r2SCAN+rVV10 run on SiO2(101) (α-cristobalite, 4.9 single silanols/nm²), reaction Al-O-H* + Zr(NMe2)4 → Al-O-Zr(NMe2)3* + HNMe2 (next cycle's ligand exchange; following O-H* + AlMe3 → O-AlMe2* + CH4 and then O-AlMe2* + H2O → O-AlMe(OH)* + CH4 and then O-AlMe(OH)* + H2O → O-Al(OH)2* + CH4; the grafted Al is bonded to one O and one OH of the surface), simulation box cross-sectional area: 1.63 nm2 (remark: the starting surface has a lower form) finished: highest occupied level of the slab (before the step, relative to vacuum) = -7.56 eV, lowest unoccupied level of the slab (before the step, relative to vacuum) = -1.39 eV
r2SCAN+rVV10 run on clean AlN(0001) slab with Al adatoms in 2×2 periodicity, reaction Zn(C2H5)2(g) → ZnC2H5* + C2H5* (dissociative adsorption; ZnC2H5 goes to the Al adatom and C2H5 to the Al rest atom) at an adatom and the nearest rest atom (bare Al and bare Al), simulation box cross-sectional area: 1.00 nm2 (remark: its k-points omit Γ, so the gap may be too wide) finished: highest occupied level of the slab (before the step, relative to vacuum) = -4.51 eV, lowest unoccupied level of the slab (before the step, relative to vacuum) = -3.00 eV
r2SCAN+rVV10 run on Ge(111), with one H on each top Ge atom, etch step (*Ge)2GeF2 + H2O(g) → (*Ge)GeF2(OH) + *GeH (H2O breaking the Ge-Ge back bond; once the site has reacted with 1 HF), 1.25 nm² cell (remark: its k-points omit Γ, so the gap may be too wide) finished: highest occupied level of the slab (before the step, relative to vacuum) = -5.20 eV, lowest unoccupied level of the slab (before the step, relative to vacuum) = -3.65 eV
r2SCAN+rVV10 run on H-Si(111) surface, reaction SnH4(g) + H* → SnH3* + H2(g) (exchange with a surface group; the molecule's Sn atom gives one of its own H atoms to the leaving group, and takes the surface's) at a surface Si atom, simulation box cross-sectional area: 1.15 nm2 (remark: its k-points omit Γ, so the gap may be too wide) finished: highest occupied level of the slab (before the step, relative to vacuum) = -5.00 eV, lowest unoccupied level of the slab (before the step, relative to vacuum) = -3.74 eV, highest occupied level of the slab (after the step, with any gaseous product gone, relative to vacuum) = -5.03 eV, lowest unoccupied level of the slab (after the step, with any gaseous product gone, relative to vacuum) = -3.77 eV
r2SCAN+rVV10 run on bare p(2×2)-reconstructed Si0.5Ge0.5(100) with buckled dimers, etch step (*Ge)(*GeCl)(*Si)SiCl → the surface without it + SiCl2(g) (SiCl2 leaving, with its neighbour's Cl; once the site has reacted with 1 Cl2), simulation box with 1.22 nm² in-plane area (remark: for the first to leave a perfect terrace; its k-points omit Γ, so the gap may be too wide; one random arrangement of the alloy) finished: highest occupied level of the slab (after the step, with any gaseous product gone, relative to vacuum) = -5.00 eV, lowest unoccupied level of the slab (after the step, with any gaseous product gone, relative to vacuum) = -4.51 eV
r2SCAN+rVV10 run on Si3N4 (amorphous, surface NH2: 4.3 nm⁻², surface NH: 4.3 nm⁻²), etch step (*N)3Si(OH) + H2O(g) → (*N)2Si(OH)2 + *NH (H2O breaking the Si-N back bond), central Si with r(Si–O) = 1.65 Å and r(Si–N) = 1.73, 1.78, 1.79 Å before reaction, scissile bond 1.79 Å, A_cell = 1.16 nm² (remark: one patch of a glass that a learned potential made; one site of one small amorphous model; the surface is metastable, as it has a lower form) finished: highest occupied level of the slab (before the step, relative to vacuum) = -4.58 eV, lowest unoccupied level of the slab (before the step, relative to vacuum) = -0.79 eV, change in the cell's outward dipole (at the transition state, from the surface before the step) = -0.13 e Å, Hirshfeld charge of the reacting N atom (at the transition state) = -0.32 e
r2SCAN+rVV10 run on amorphous Si2N2O surface with 1.7 NH2/nm², 3.4 OH/nm² and 3.4 NH/nm², etch step (*O)2Si(OH)2 + H2O(g) → (*O)Si(OH)3 + *OH (H2O breaking the Si-O back bond; once the site has reacted with 1 H2O), reacting Si initially has O nearest neighbors at 1.60, 1.63, 1.63 and 1.63 Å and loses its bond to the one at 1.60 Å, 1.18 nm² cell (remark: one patch of a glass that a learned potential made; one site of one small amorphous model; the surface is metastable, as it has a lower form) finished: highest occupied level of the slab (before the step, relative to vacuum) = -5.88 eV, lowest unoccupied level of the slab (before the step, relative to vacuum) = -1.40 eV, change in the cell's outward dipole (at the transition state, from the surface before the step) = 0.06 e Å, Hirshfeld charge of the reacting Si atom (at the transition state) = 0.56 e
r2SCAN+rVV10 run on hydroxylated α-Al2O3(0001) (15.3 bridging OH nm⁻²), reaction O-H* + ZnMe2 → O-ZnMe* + CH4 (first ligand exchange), simulation box cross-sectional area: 1.37 nm2 finished: highest occupied level of the slab (after the step, with any gaseous product gone, relative to vacuum) = -5.72 eV, lowest unoccupied level of the slab (after the step, with any gaseous product gone, relative to vacuum) = -0.97 eV, change in the cell's outward dipole (after the step, with any gaseous product gone, from the surface before the step) = -0.38 e Å
r2SCAN+rVV10 run on (10-10) surface of GaN with one NH2 bonded to each outermost gallium atom and one H to each outermost nitrogen atom, etch step *Ga + *NH2 + HI(g) → *Ga-I + NH3(g) (HI turning NH2 into NH3), simulation box with 0.99 nm² in-plane area finished: highest occupied level of the slab (before the step, relative to vacuum) = -5.09 eV, lowest unoccupied level of the slab (before the step, relative to vacuum) = -2.53 eV, highest occupied level of the slab (after the step, with any gaseous product gone, relative to vacuum) = -5.55 eV, lowest unoccupied level of the slab (after the step, with any gaseous product gone, relative to vacuum) = -2.98 eV